Calculated properties

| formula | case | theory | remark | distance from H to Si (the 2 nearest Si) [Å] | stretching force constant between H and Si (the 2 nearest Si) [eV/Å²] | distance from H to N (the 2 nearest N) [Å] | stretching force constant between H and N (the 2 nearest N) [eV/Å²] | distance from H to N (the 3rd nearest N) [Å] | stretching force constant between H and N (the 3rd nearest N) [eV/Å²] |
|---|---|---|---|---|---|---|---|---|---|
| beta-N$_{4}$Si$_{3}$ | H$_{\mathrm{i}}$ center, q = -1 | hybrid DFT (HSE06) | its small supercell probably lowers the symmetry | 1.59 | 4.8 | 2.09 | 4.6 | 2.10 | 4.1 |